Fe12Ir2AlSn (P2/m, no. 10) | PBEsol | volume: 12.2 Å³/atom
YLuO3 (Cm, no. 8), Ti on the Lu site (site 2 of 3), site fraction 1/6 | r2SCAN+rVV10 (remark: doubtful: it includes the strain energy of another functional's geometry) | substitution energy: 2.52 eV
A15 Cr3Rh, Co on the Rh site, site fraction 1/8 | PBEsol | density of states within about 0.4 eV of the Fermi level: 1.385 states/eV per atom | spin polarisation near the Fermi level: -0.74 % | net spin moment of the cell: 3.14 μB | largest spin moment on one atom: 0.874 μB
Sc4Pt2AgZn(11-20) (R-3m, no. 166), 9.3 Å slab | r2SCAN | calculated band gap: 0.00 eV
La2Au4Ag3 (Fmmm), (001) surface, 14.5 Å film | HSE12 | work function: 3.71 eV
PtPdNi2 (R3m), (11-20) surface, 4.0 Å film | SevenNet-0 (machine-learned potential) | surface energy: 1.97 J/m2
Ni5Al(010) (Pmmn, no. 59), 11.1 Å slab | HSE06 (remark: doubtful) | work function: 4.18 eV
SiN2 (Pa-3), (001) surface, 4.4 Å film | HSEsol | electron affinity: 2.21 eV
Cs2PbCl2Br2(100) (I4/mmm, no. 139), 11.2 Å slab | PBEsol | ionization energy: 5.43 eV
IrSbS(100) (Pca21, no. 29), 12.1 Å slab | r2SCAN | ionization energy: 5.06 eV
GaAl3B2As6 (P3m1, no. 156), Se on the As site (site 3 of 6), site fraction 1/24 | vdW-DF3-opt1 (remark: doubtful) | substitution energy: 0.00 eV
Mg2GaAl3O8 (R3m, no. 160), N on the O site (next to 3 Al and 1 Mg), site fraction 1/32 | HSE06 | calculated widest gap near the Fermi level: 2.356 eV | calculated gap between filled and empty levels: 2.349 eV | net spin moment of the cell: 1 μB | largest spin moment on one atom: 0.627 μB